- HfTl2Se3 in P21/m, 2D sheet, layer count 1: HSE06 average electron effective mass 0.50 mₑ